First-principles data

a-InGaZnO4 cooled at a rate of 3 × 10¹² K/s, O atom (bonded to 1 In and 3 Zn; 3.79 Å from the defect) at an O vacancy (charge +2; the missing O was bonded to 1 In, 1 Ga and 2 Zn; nearest metals Zn at 2.1 Å, Zn at 2.2 Å, Ga at 2.2 Å, In at 2.3 Å and Ga at 2.9 Å); LAK on r2SCAN geometries (remark: such values missed their lab check; a learned potential made the glass; the sign means little, as η is near 1); quadrupole coupling C_Q of ¹⁷O -0.99 MHz
ordered Sc0.125Al0.875N (Cm), phosphorus incorporated on the nitrogen sublattice, chemically ordered alloy, 2a site, 4 Al neighbors, mean bond length 1.94 Å; r2SCAN with HSE06 band edges + a polaron self-interaction correction (remark: may be too deep; the host's gap may be too narrow); transition level above valence band (+1/0) 1.24 eV; transition level below conduction band (+1/0) 4.10 eV
methylated amorphous SiO2 (a model of SiOCH), with 2.8 Si-CH3 and 1.4 OH per nm², reaction tBuCOOH → O2CtBu* + H* (by O-H scission, opening one of the surface's Si-O bonds; tBuCOOH = pivalic acid), 1.45 nm² cell; HSE06-D3(BJ)//r2SCAN+rVV10 (remark: r2SCAN+rVV10 missed its lab check on barriers; one patch of a glass that a learned potential made; the slab may have a lower form); activation barrier (from the adsorbed state) 1.20 eV; transition-state energy (relative to the separated reactants) 0.28 eV
β-Si3N4, chromium incorporated on the silicon sublattice, most stable geometry for each charge state; HSE (remark: the supercell may bias an open shell's anisotropy; not checked against measurements); transition level above the valence band top at a hydrostatic volume change of -1.5% (-1/-2) 4.273 eV; transition level above the valence band top at a hydrostatic volume change of +1.5% (-1/-2) 4.089 eV; transition level above the valence band top at -2% biaxial strain in the (001) plane (-1/-2) 4.467 eV; transition level above the valence band top at +2% biaxial strain in the (001) plane (-1/-2) 3.871 eV; transition level above the valence band top at -1% strain under uniaxial stress along [100] in the most favourable orientation (-1/-2) 4.177 eV; transition level above the valence band top at +1% strain under uniaxial stress along [100] in the most favourable orientation (-1/-2) 4.120 eV
a 5-atom W cluster on TiN(111), with a full layer of O in the places of the next N, lowest form found, unreacted with the surface; r2SCAN+rVV10 (remark: this method missed its lab check; rests on an intact structure that is metastable against reacting with the surface; an idealized termination); energy to split into adsorbed clusters of 3 and 2 atoms 3.97 eV
bare Al(111), Cl atom (in Cl3Mo; bonded to Mo, and to Al of the surface; one of 3 alike) of the adsorbed product of the step MoCl4* → MoCl3* + Cl* (earlier: MoCl5 dissociates at its bond to Cl), coverage 0.91 per nm²; PBEsol ΔSCF on r2SCAN+rVV10 geometries (remark: its lab check passed, but had no case like this; the product may have lower forms); core-level Cl 2p3/2 binding energy (from the Fermi level, calibrated to one measured line) 198.81 eV
gaseous MnO(OH), name: hydroxooxomanganese; B2GP-PLYP-D3(BJ)//ωB97X-D3(BJ) (remark: not checked against measurements); vertical ionization energy 10.15 eV; adiabatic ionization energy 9.67 eV; vertical electron affinity 2.08 eV; adiabatic electron affinity 2.22 eV; anion vertical detachment energy 2.43 eV
oxidation of the Si–Ge bond in the SiGe cluster model Si(GeH3)(OH)2-GeH3 by HOCl in aqueous solution, 1 M etchant, +3 explicit H2O, multi-step oxidation; LC-ωPBE-D3(BJ)/SMD//B3LYP-D4 (remark: this method missed its lab check; ωB97M-V's barriers for Ge and SiGe are far above those from measured etch rates); Gibbs energy barrier at 25 °C (largest rise from the reactants or any minimum reached first) 101.4 kJ/mol; log10 of the Eyring rate per bond in s⁻¹ (25 °C, 1 mol/L of etchant) -5.0
bare Cu(111), MoCl5 adsorbed on a full inhibitor layer of pyridine (bound by pyridine → C5H4N* + ½ H2; 4.7 per nm²), less one molecule per cell,, 1.48 nm² cell; optB88-vdW//r2SCAN+rVV10 (remark: not checked against measurements); molecular adsorption energy (negative if bound) -2.91 eV
gas-phase dissociation GaMeF → GaMe + F; B2GP-PLYP-D3(BJ)//ωB97X-D3(BJ) (remark: not checked against measurements); bond dissociation energy at 0 K 4.05 eV
reaction Ru(Cp)* → Ru(cyclo[CCHCHCHCH])* + H* on Ru(0001) precovered with 3.9 CN per nm², periodic surface cell of 1.02 square nanometres; harmonic transition-state theory on RPBE//rev-vdW-DF2; log10 of the forward rate constant in s⁻¹ (200 °C) -0.7; log10 of the forward rate constant in s⁻¹ (300 °C) 1.7; log10 of the forward rate constant in s⁻¹ (400 °C) 3.4; log10 of the backward rate constant in s⁻¹ (300 °C, per site at unit coverages) 6.9
[Ti(OH)3(H2O)3]⁺(aq), geometry: octahedral, multiplicity: 1; B3LYP-D4/C-PCM with 12 explicit outer waters; mean bond length from Ti to hydroxide 1.831 Å; mean bond length from Ti to water 2.197 Å; mean number of hydrogen bonds donated to the outer waters 8.7; mean number of hydrogen bonds accepted from the outer waters 3.7
wurtzite AlN with 25% In on the cation sublattice, the In atoms filling neighboring basal planes in turn, Al36In12N48 cell relaxed to zero stress, spatially uniform P reversal passing through the layered hexagonal configuration; r²SCAN (remark: the same calculation in r2SCAN+rVV10 missed its lab check; real films switch at far lower fields); intrinsic coercive field from the path's steepest slope (forward) 40.8 MV/cm; intrinsic coercive field from the path's steepest slope (backward) 40.8 MV/cm
HfO2 (polar orthorhombic, No. 29) doped with Y on 12.5% of cation sites and F on 6.25% of anion sites, relaxed lattice parameters and positions (zero stress), one Hf28Y4O60F4 SQS, no configurational averaging; LDA (remark: not checked against measurements); lattice constant a 5.207 Å; lattice constant b 5.021 Å; lattice constant c 5.053 Å
Ni2Si(001) slab (Pnma), outer planes as cut: Ni/Ni/Si/Ni at depths of 0.0/0.7/1.3/1.7 Å, axes: 5.0 × 3.7 × 7.0 Å; RPBE//rev-vdW-DF2 (remark: not checked against measurements); surface energy (at mid-range chemical potentials) 2.02 J/m2
Al3Ta (I4/mmm), V_Al–V_Ta complex, D0_22 structure; r2SCAN + transition-state theory with r2SCAN vibrations (remark: this method missed its lab check on diffusion in compounds; a lower path may exist); log10 of the defect's own diffusion coefficient in cm²/s at 300 °C (in the basal plane) -24.1